Simulation summary

RPBE at r2SCAN's lattice predicts that a C interstitial in Si (silicon) (charge -1, Cs symmetry, local vibrational mode: the 2nd highest of 2) has a harmonic frequency calculated in the 64-atom host supercell with one k-point of 816 cm⁻¹.

HSE06 at r2SCAN's lattice predicts that B on Si's site next to F on O's site in alpha-quartz SiO2 (P3221) (charge 0, C1 symmetry, local vibrational mode: the 2nd highest of 5) (remark: its lab check passed, but had no case like this) has a harmonic vibrational wavenumber of 1361 cm⁻¹.

RPBE at r2SCAN's lattice gives Si on Hf's site next to Si on Hf's site in monoclinic HfO2 (P21/c) (charge -2, C1 symmetry, local vibrational mode: the highest of 2, mainly a stretch of O-Si) (remark: its lab check passed, but had no case like this) a harmonic vibrational wavenumber of 867 cm⁻¹.

RPBE at r2SCAN's lattice predicts that interstitial B in 4H-SiC (P63mc) (4H polytype, charge +1, C3v symmetry, local vibrational mode: the highest of 2, mostly of atoms other than the defect's B, 2-fold degenerate, in a phonon gap) (remark: its lab check passed, but had no case like this) has a harmonic vibrational wavenumber of 696 cm⁻¹.

DFT (r2SCAN) gives Ti on Si's site next to interstitial H in beta-Si3N4 (P63/m) (charge -1, Cs symmetry, local vibrational mode: the 5th highest of 8, mostly of atoms other than the defect's H) (remark: may lie within the host's longitudinal optical band) a harmonic vibrational wavenumber of 1148 cm⁻¹.

rev-vdW-DF2 predicts that the band of the antisymmetric Mo-F stretch of F bonded to Mo (mixed with the bend of OH bonded to two Al; the higher in wavenumber of 2 such; one mode per cell) at the reacting site after the step O-H* + MoF6 → O-MoF5* + HF on OH-terminated α-Al2O3(0001) with 15.3 bridging OH nm⁻² (supercell cross-section 1.4 nm²) (remark: such values missed their lab check in r2SCAN+rVV10; the product may have lower forms; less sure, as it couples to atoms that were held) has an ω_harm of 594 cm⁻¹.